Simulation summary

[RPBE on rescaled rev-vdW-DF2 geometries] interstitial O atom beneath the tetragonal MoSi2(112) surface with Si termination, 1.2 oxygen atoms per nm², in the most stable of the sites lying 2.15 to 4.3 Å under the surface (remark: the same calculation in rev-vdW-DF2 missed its lab check on pure metals): absorption energy (O taken from gaseous H2O minus H2, negative if exothermic) = 3.11 eV, energy relative to O on the surface = 3.68 eV
[RPBE on rescaled rev-vdW-DF2 geometries] interstitial hydrogen just below the molybdenum (110) surface, H: 1.8 at./nm², strongest-binding site ≤ 2.15 Å deep (remark: the same calculation in rev-vdW-DF2 missed its lab check on pure metals): absorption energy (H taken from gaseous ½ H2, negative if exothermic) = 0.84 eV, energy relative to H on the surface = 1.42 eV
[RPBE on rescaled rev-vdW-DF2 geometries] subsurface H_i beneath Al/Ni-terminated NiAl(110), H: 1.4 at./nm², strongest-binding site ≤ 2.15 Å deep (remark: the same calculation in rev-vdW-DF2 missed its lab check on pure metals): absorption energy (H taken from gaseous ½ H2, negative if exothermic) = 0.71 eV, energy relative to H on the surface = 0.92 eV